DFT results

With HSE06, we obtain for the (001) surface of YIrSn [Pnma] (4.0 Å film) a density of electronic states g(E) within roughly 0.2 eV on either side of the Fermi level of 0.231 states/eV per atom. With PBEsol, we obtain for orthorhombic N<sub>3</sub>NbZr<sub>3</sub>(001) [Cmcm] (11.5 Å film) a density of electronic states g(E) within roughly 0.2 eV on either side of the Fermi level of 0.536 states/eV per atom. With r2SCAN, we obtain for hexagonal AlTe<sub>2</sub>Y<sub>6</sub>(10-10) [P-62m] (21.3 Å film) a density of electronic states g(E) within roughly 0.2 eV on either side of the Fermi level of 1.157 states/eV per atom. With r2SCAN, we obtain for rhombohedral Ca<sub>2</sub>Ga<sub>2</sub>Mg<sub>2</sub>Sr(11-20) [R-3m] (9.7 Å film) a density of electronic states g(E) within roughly 0.2 eV on either side of the Fermi level of 0.502 states/eV per atom. Calculations on tetragonal Ag<sub>2</sub>Al<sub>2</sub>Sr [P4/nmm] with r2SCAN yield a density of electronic states g(E) within roughly 0.2 eV on either side of the Fermi level of 0.464 states/eV per atom. With r2SCAN, we obtain for tetragonal Mg<sub>3</sub>Zr<sub>4</sub>(101) [I4/mmm] (9.1 Å film) a density of electronic states g(E) within roughly 0.2 eV on either side of the Fermi level of 1.025 states/eV per atom. Calculations on rhombohedral Pd<sub>2</sub>SnTi<sub>2</sub>(10-11) [R-3m] (3.7 Å film) with MS0 yield a density of electronic states g(E) within roughly 0.2 eV on either side of the Fermi level of 0.818 states/eV per atom, a spin polarization ratio near the Fermi energy of 39.32 % and a highest spin moment of any atom of 0.804 μ_B. With LDA, we obtain for the (100) surface of Nb2S [P4/nmm] (5.0 Å film) a density of electronic states g(E) within roughly 0.2 eV on either side of the Fermi level of 0.809 states/eV per atom. Calculations on tetragonal Al<sub>5</sub>Co<sub>4</sub>Ir(110) [P4/mmm] (8.1 Å film) with vdW-DF3-opt1 (remark: doubtful) yield a density of electronic states g(E) within roughly 0.2 eV on either side of the Fermi level of 0.677 states/eV per atom. With BEEF-vdW, we obtain for the (10-10) surface of Co5Ni [P-62m] (7.4 Å film) a density of electronic states g(E) within roughly 0.2 eV on either side of the Fermi level of 1.143 states/eV per atom and a highest spin moment of any atom of 1.890 μ_B. Calculations on tetragonal CsO2 [I4/mmm] with r2SCAN yield a density of electronic states g(E) within roughly 0.2 eV on either side of the Fermi level of 2.309 states/eV per atom and a mean Fermi velocity ⟨v<sub>F</sub>⟩ of 0.929 10⁵ m/s. With LDA, we obtain for tetragonal AlSc<sub>2</sub>Si<sub>2</sub>(100) [P4/mbm] (19.6 Å film) a density of electronic states g(E) within roughly 0.2 eV on either side of the Fermi level of 0.467 states/eV per atom. Calculations on hexagonal Ge<sub>2</sub>Mn<sub>6</sub>P(10-10) [P-62m] (10.9 Å film) with HSEsol yield a density of electronic states g(E) within roughly 0.2 eV on either side of the Fermi level of 0.449 states/eV per atom, a spin polarization ratio near the Fermi energy of -30.47 % and a highest spin moment of any atom of 4.010 μ_B. With HSE06, we obtain for tetragonal Nb<sub>5</sub>Ta<sub>3</sub>(110) [P4/mmm] (9.3 Å film) a density of electronic states g(E) within roughly 0.2 eV on either side of the Fermi level of 1.034 states/eV per atom. With r²SCAN+rVV10, we obtain for the (010) surface of Ti4Ni2P3 [Amm2] (16.1 Å film) a density of electronic states g(E) within roughly 0.2 eV on either side of the Fermi level of 0.585 states/eV per atom. Calculations on tetragonal PtS<sub>4</sub>Y<sub>5</sub>(100) [I4/mmm] (7.8 Å film) with PBEsol yield a density of electronic states g(E) within roughly 0.2 eV on either side of the Fermi level of 0.639 states/eV per atom. With r²SCAN+SOC, we obtain for Ca2ScPd3 [P4/mmm] a density of electronic states g(E) within roughly 0.2 eV on either side of the Fermi level of 0.542 states/eV per atom. With r2SCAN, we obtain for tetragonal FeZn [P4/mmm] a density of electronic states g(E) within roughly 0.2 eV on either side of the Fermi level of 0.395 states/eV per atom, a mean Fermi velocity ⟨v<sub>F</sub>⟩ of 5.943 10⁵ m/s, a spin polarization ratio near the Fermi energy of -36.23 % and a highest spin moment of any atom of 2.739 μ_B. Calculations on tetragonal Co<sub>2</sub>Fe<sub>3</sub>Rh(110) [P4/mmm] (4.0 Å film) with HISS yield a density of electronic states g(E) within roughly 0.2 eV on either side of the Fermi level of 0.231 states/eV per atom, a spin polarization ratio near the Fermi energy of 28.43 % and a highest spin moment of any atom of 3.487 μ_B. With HSE06, we obtain for the (100) surface of Ni2AuCu [I-4m2] (7.3 Å film) a density of electronic states g(E) within roughly 0.2 eV on either side of the Fermi level of 0.254 states/eV per atom, a spin polarization ratio near the Fermi energy of -1.53 % and a highest spin moment of any atom of 1.038 μ_B. Calculations on the (110) surface of MgScNiCu [F-43m] (6.6 Å film) with r2SCAN yield a density of electronic states g(E) within roughly 0.2 eV on either side of the Fermi level of 0.735 states/eV per atom. With HISS, we obtain for tetragonal Co<sub>4</sub>Ga<sub>3</sub>Zn(110) [P4/mmm] (6.0 Å film) a density of electronic states g(E) within roughly 0.2 eV on either side of the Fermi level of 0.224 states/eV per atom, a spin polarization ratio near the Fermi energy of -0.55 % and a highest spin moment of any atom of 1.804 μ_B. With r2SCAN, we obtain for tetragonal CoNi<sub>3</sub>Sc<sub>4</sub> [P4/mmm] a density of electronic states g(E) within roughly 0.2 eV on either side of the Fermi level of 0.553 states/eV per atom, a spin polarization ratio near the Fermi energy of 3.88 % and a highest spin moment of any atom of 1.321 μ_B. With HSE06, we obtain for rhombohedral AgRu<sub>2</sub>Y<sub>4</sub>(0001) [R-3m] (7.7 Å film) a density of electronic states g(E) within roughly 0.2 eV on either side of the Fermi level of 0.454 states/eV per atom. With r²SCAN+SOC, we obtain for tetragonal AgIn<sub>4</sub>(001) [I4/m] (4.9 Å film) (remark: doubtful) a density of electronic states g(E) within roughly 0.2 eV on either side of the Fermi level of 0.647 states/eV per atom. Calculations on the (110) surface of Ca4ZrPd5 [P4/mmm] (9.7 Å film) with r2SCAN (remark: doubtful) yield a density of electronic states g(E) within roughly 0.2 eV on either side of the Fermi level of 0.503 states/eV per atom. Calculations on tetragonal Ga<sub>3</sub>Ni<sub>2</sub>Ru [P4/mmm] with HISS+SOC yield a density of electronic states g(E) within roughly 0.2 eV on either side of the Fermi level of 0.235 states/eV per atom. Calculations on trigonal Mo<sub>4</sub>Ta<sub>2</sub>W<sub>3</sub>(11-20) [P-3m1] (6.7 Å film) with r²SCAN+SOC yield a density of electronic states g(E) within roughly 0.2 eV on either side of the Fermi level of 0.879 states/eV per atom. With r2SCAN, we obtain for monoclinic GeSc<sub>3</sub>Te<sub>2</sub>(010) [C2/c] (18.1 Å film) a density of electronic states g(E) within roughly 0.2 eV on either side of the Fermi level of 0.452 states/eV per atom. Calculations on orthorhombic Au<sub>4</sub>BaSr(100) [Immm] (7.1 Å film) with r2SCAN yield a density of electronic states g(E) within roughly 0.2 eV on either side of the Fermi level of 0.279 states/eV per atom. With HISS, we obtain for tetragonal AlNi<sub>5</sub>Se<sub>2</sub> [I4/mmm] a density of electronic states g(E) within roughly 0.2 eV on either side of the Fermi level of 0.302 states/eV per atom. With HISS, we obtain for tetragonal GaHf<sub>2</sub>Nb(110) [P4/mmm] (4.9 Å film) a density of electronic states g(E) within roughly 0.2 eV on either side of the Fermi level of 0.892 states/eV per atom.